First-principles data

Al₀.₆₇Sc₀.₃₃N with dual cation substitution by Mg (4.17%) and Hf (4.17%) in the layered-hexagonal (h-BN-type) phase, layers held planar, no applied stress, one SQS realization with cell contents Al₂₈Sc₁₆Hf₂Mg₂N₄₈ / r²SCAN (remark: not checked against measurements) / energy difference from the wurtzite phase, E − E_wurtzite: 56.1 meV per formula unit
layered hexagonal (held flat) Al0.67Sc0.33N with Zn on 4.17% of the cation sites and O on 4.17% of the anion sites, stress-free, one quasi-random Al30Sc16Zn2N46O2 cell / r²SCAN (remark: not checked against measurements) / energy difference from the wurtzite phase, E − E_wurtzite: 92.9 meV per formula unit
Be-doped zinc-blende Zn₀.₆₇Mg₀.₃₃O (4.17% of cations replaced), no applied stress, one SQS realization with cell contents Zn₃₀Mg₁₆Be₂O₄₈ / r²SCAN (remark: not checked against measurements) / energy difference from the wurtzite phase, E − E_wurtzite: 25.2 meV per formula unit
Ge-doped layered hexagonal Zn₀.₆₇Mg₀.₃₃O with charge-compensating cation vacancies (Ge on 4.17%, vacancies on 4.17% of cation sites), layers held flat, no applied stress, one SQS realization with cell contents Zn₂₈Mg₁₆Ge₂O₄₈ / HSE06 on r2SCAN+rVV10 geometries (remark: not checked against measurements) / energy difference from the wurtzite phase, E − E_wurtzite: 35.2 meV per formula unit
zb-AlN:B,Gd with B on 4.17% and Gd on 4.17% of cation sites, no applied stress, one SQS realization with cell contents Al₄₄B₂Gd₂N₄₈ / r2SCAN+rVV10 (remark: not checked against measurements) / energy difference from the wurtzite phase, E − E_wurtzite: 53.7 meV per formula unit
Cr-substituted GaN in the layered hexagonal phase, kept flat, with Cr at 4.17% cation-site occupancy, no applied stress, one SQS realization with cell contents Ga₄₆Cr₂N₄₈ / PBEsol (remark: not checked against measurements) / energy difference from the wurtzite phase, E − E_wurtzite: 428.5 meV per formula unit
zb-AlN:Li,P with Li on 4.17% and P on 4.17% of cation sites, no applied stress, one SQS realization with cell contents Al₄₄Li₂P₂N₄₈ / PBEsol (remark: not checked against measurements) / energy difference from the wurtzite phase, E − E_wurtzite: 71.1 meV per formula unit
rock salt Al0.75Sc0.25N with As on 2.08% of the anion sites, stress-free, one quasi-random Al36Sc12N47As cell / PBEsol (remark: the same calculation in r2SCAN+rVV10 missed its lab check) / energy difference from the wurtzite phase, E − E_wurtzite: 138.9 meV per formula unit
zinc blende ZnO with Li on 8.33% of the cation sites and compensating vacancies on 4.17% of the O sites, stress-free, one quasi-random Zn44Li4O46 cell / r2SCAN+rVV10 (remark: not checked against measurements) / energy difference from the wurtzite phase, E − E_wurtzite: 17.6 meV per formula unit
rock salt-type ZnO:Co (4.17% of cations), no applied stress, one SQS realization with cell contents Zn₄₆Co₂O₄₈ / LDA (remark: the same calculation in r2SCAN+rVV10 missed its lab check; a structure has almost no gap, so the k-mesh may be too coarse) / energy difference from the wurtzite phase, E − E_wurtzite: 215.2 meV per formula unit
zb-GaN:Sr,Zr with Sr on 4.17% and Zr on 4.17% of cation sites, no applied stress, one SQS realization with cell contents Ga₄₄Sr₂Zr₂N₄₈ / r2SCAN+rVV10 (remark: not checked against measurements) / energy difference from the wurtzite phase, E − E_wurtzite: 37.8 meV per formula unit
Mg-doped rocksalt GaN with 18.8% cation substitution and charge-compensating vacancies on 6.25% of the nitrogen sites, no applied stress, one SQS realization with cell contents Ga₃₉Mg₉N₄₅ / LDA (remark: the same calculation in r2SCAN+rVV10 missed its lab check) / energy difference from the wurtzite phase, E − E_wurtzite: 424.8 meV per formula unit